Simulation summary

Crystal; Symmetry; Case; Functional; Remark; Result
MgPtAs(110); F4̄3m, No. 216; 6.4 Å thick; r2SCAN+SOC; doubtful; electronic DOS in a window of about ±0.2 eV centered on the Fermi energy 0.446 states/eV per atom
Pd₄Cu₃In₂(010); C2/m, No. 12; 6.0 Å thick; optB88-vdW; doubtful; electronic DOS in a window of about ±0.2 eV centered on the Fermi energy 0.481 states/eV per atom
GeSiCSn(100); Pmm2, No. 25; 5.4 Å thick; DFT-r2SCAN; -; electron work function 4.60 eV
Mn₃Rh₂Pt; P3̄m1, No. 164; -; DFT-r2SCAN; -; "elastic stiffness coefficient c13 116.0 GPa; elastic stiffness coefficient c33 320.7 GPa; elastic stiffness coefficient c44 76.05 GPa; maximum site-projected spin moment 3.968 μ_B; Hill-averaged Poisson ratio 0.301; speed of sound (longitudinal, polycrystalline) 5.173 km/s"
MoPd₈(110); I4/mmm, No. 139; 17.4 Å thick; DFT-PBEsol; -; electronic DOS in a window of about ±0.2 eV centered on the Fermi energy 0.910 states/eV per atom
TiIrCo₄; F4̄3m, No. 216; Fe_Co center, sublattice concentration 1/16; DFT-r2SCAN; doubtful; "unit-cell parameter a 6.631 Å; ⟨d⟩ from the doped site to its 6 NNs 2.350 Å; per-atom volume change ΔV/V0 0.310 %"
HfTi2C; Cmmm; neutral O interstitial, 36-atom cell; DFT-r2SCAN; -; largest displacement of a host atom 0.146 Å
Ru3NiAl4; I4/mmm; -; DFT-r2SCAN; -; "unit-cell parameter a 4.174 Å; c 11.85 Å"
Li₆NCl₃(112̄0); P3̄m1, No. 164; 3.6 Å thick; DFT (LDA); -; EA 2.27 eV
Na₃CrO₄; -; (100)-oriented slab, thickness t ≈ 10 Å (ordered-cell indices), Se substitution at the outermost O sites; DFT-r2SCAN; -; EA 5.04 eV
SrCaPtLi; Cm, No. 8; -; DFT-HSE06; -; formation enthalpy -0.52 eV/atom
CsCaSbCl₆(112̄0); P312, No. 149; 3.5 Å thick; DFT-HSE06; -; calculated VBM–CBM gap 3.37 eV